Simulation summary

When the (010) surface of Y2Ni2Sn in Immm (8.3 Å film) is calculated with r2SCAN+rVV10, the work function Φ is 3.96 eV.
We ran r²SCAN on a (0001)-oriented slab of CrPd3Cu3 (ca. 11 Å thick, in the ordered crystal's own setting, outermost Cr sites occupied by Mn) and found that its work function Φ is 4.80 eV.
When the (110) surface plane of Ca2GaSi in Amm2, No. 38 (8.9 Å thick film) is calculated with HSE06, the work function Φ is 3.33 eV.
We ran vdW-DF-C09 on the (010) surface plane of HfCoSi in Pnma, No. 62 (3.8 Å thick film) and found that its work function Φ is 4.05 eV.
We ran r²SCAN on the (110) surface plane of V5Cr4Ni in P4/mmm, No. 123 (4.1 Å thick film) and found that its work function Φ is 4.67 eV.
When a (0001)-oriented slab of HfTa2Nb2 (thickness t ≈ 10 Å (ordered-cell indices)) is calculated with r²SCAN, the work function Φ is 4.01 eV.
When the (010) surface of Y5HfP6 in C2/m (5.9 Å film) is calculated with PBEsol, the work function Φ is 3.36 eV.
We ran r²SCAN on the (100) surface plane of YCo2Ga2 in I4/mmm, No. 139 (8.0 Å thick film) and found that its work function Φ is 4.26 eV.
When the (110) surface plane of Ti4RuPd in P4/mmm, No. 123 (8.6 Å thick film) is calculated with PBEsol, the work function Φ is 4.21 eV.
We ran HSE12s on the (010) surface plane of Sr3Mg2Au3Sn in Amm2, No. 38 (13.5 Å thick film) and found that its work function Φ is 2.81 eV.
When the (110) surface plane of ordered Mg0.8Zn0.2Rh in P4/mmm, No. 123 (8.7 Å thick film) is calculated with PBEsol, the work function Φ is 4.38 eV.
When the (10-11) surface plane of PtAg2 in P-3m1, No. 164 (6.9 Å thick film) is calculated with LDA, the work function Φ is 4.94 eV.